Simulation summary

orthorhombic CsYZnTe₂Se (Cmcm)
functional: r²SCAN+rVV10 shifted to the HSE06 gap
long-wavelength refractive index: 2.48
clamped-ion dielectric permittivity ε(∞): 6.15
real part of the complex refractive index at 589 nm: 2.75
birefringence in the long-wavelength limit: 0.113
birefringence Δn at 589 nm: 0.297
optical absorption edge at 1 μm⁻¹ (direct transitions only): 2.28 eV

Rb3TeF (Pm-3m)
functional: r²SCAN+rVV10 shifted to the HSE06 gap
long-wavelength refractive index: 1.91
clamped-ion dielectric permittivity ε(∞): 3.65
real part of the complex refractive index at 589 nm: 2.01
ν_d: 12
optical absorption edge at 1 μm⁻¹ (direct transitions only): 3.18 eV
computed optical absorption onset relative to E_g: 0.02 eV

4H-tin disulfide
functional: r²SCAN+rVV10 shifted to the HSE06 gap
long-wavelength refractive index: 2.63
clamped-ion dielectric permittivity ε(∞): 6.94
real part of the complex refractive index at 589 nm: 2.83
birefringence in the long-wavelength limit: 0.122
birefringence Δn at 589 nm: 0.107
optical absorption edge at 1 μm⁻¹ (direct transitions only): 2.73 eV
experimental value: SnS2 (CdI2 type, P-3m1): size of the birefringence = 0.69 (single crystal, at 690 nm); SnS2 (P-3m1): refractive index = 2.16 (along c), electronic permittivity = 7.6 (in the basal plane, infrared reflectivity)

orthorhombic gallium ferrite (Pna2₁)
functional: r²SCAN+U shifted to the HSE06 gap
long-wavelength refractive index: 2.08
clamped-ion dielectric permittivity ε(∞): 4.32
real part of the complex refractive index at 589 nm: 2.15
birefringence in the long-wavelength limit: 0.050
birefringence Δn at 589 nm: 0.056
ν_d: 19

hexagonal lanthanum fluorosulfide (P6̄m2)
functional: r²SCAN shifted to the HSE06 gap
long-wavelength refractive index: 2.25
clamped-ion dielectric permittivity ε(∞): 5.08
real part of the complex refractive index at 589 nm: 2.37
birefringence in the long-wavelength limit: 0.064
birefringence Δn at 589 nm: 0.068
optical absorption edge at 1 μm⁻¹ (direct transitions only): 2.59 eV
experimental value: LaSF (P4/nmm): refractive index = 2.06 (at 589 nm, middle principal value)

rhombohedral Tm₂H₄S (R3̄m)
functional: r²SCAN shifted to the HSE06 gap
long-wavelength refractive index: 2.59
clamped-ion dielectric permittivity ε(∞): 6.73
real part of the complex refractive index at 589 nm: 3.04
birefringence in the long-wavelength limit: 0.180
birefringence Δn at 589 nm: 0.598
optical absorption edge at 1 μm⁻¹ (direct transitions only): 2.10 eV

Na2PrErSe4 (P2/m)
functional: r²SCAN+rVV10 shifted to the HSE06 gap
long-wavelength refractive index: 2.39
clamped-ion dielectric permittivity ε(∞): 5.71
real part of the complex refractive index at 589 nm: 2.56
birefringence in the long-wavelength limit: 0.144
birefringence Δn at 589 nm: 0.198
optical absorption edge at 1 μm⁻¹ (direct transitions only): 3.21 eV

rhombohedral CsCeIn₂I₆ (R3)
functional: r²SCAN+U shifted to the HSE06 gap
long-wavelength refractive index: 1.94
clamped-ion dielectric permittivity ε(∞): 3.78
real part of the complex refractive index at 589 nm: 2.02
birefringence in the long-wavelength limit: 0.009
birefringence Δn at 589 nm: 0.013
ν_d: 17

tetragonal Tl₂SeBr₂Cl₄ (I4/mmm)
functional: r²SCAN+rVV10 shifted to the HSE06 gap
long-wavelength refractive index: 2.42
clamped-ion dielectric permittivity ε(∞): 5.83
real part of the complex refractive index at 589 nm: 2.63
birefringence in the long-wavelength limit: 0.155
birefringence Δn at 589 nm: 0.276
ν_d: 7.1

monoclinic KPrPdO₃ (C2/m)
functional: r²SCAN shifted to the HSE06 gap
long-wavelength refractive index: 2.15
clamped-ion dielectric permittivity ε(∞): 4.62
real part of the complex refractive index at 589 nm: 2.25
birefringence in the long-wavelength limit: 0.283
birefringence Δn at 589 nm: 0.376
optical absorption edge at 1 μm⁻¹ (direct transitions only): 3.33 eV

orthorhombic RaLaCuS₃ (Cmcm)
functional: r²SCAN+rVV10 shifted to the HSE06 gap
long-wavelength refractive index: 2.38
clamped-ion dielectric permittivity ε(∞): 5.67
real part of the complex refractive index at 589 nm: 2.52
birefringence in the long-wavelength limit: 0.091
birefringence Δn at 589 nm: 0.106
optical absorption edge at 1 μm⁻¹ (direct transitions only): 2.88 eV

monoclinic Bi₂Si₂O₇ (C2/m)
functional: r²SCAN shifted to the HSE06 gap
long-wavelength refractive index: 1.98
clamped-ion dielectric permittivity ε(∞): 3.91
real part of the complex refractive index at 589 nm: 2.02
birefringence in the long-wavelength limit: 0.088
birefringence Δn at 589 nm: 0.092
ν_d: 29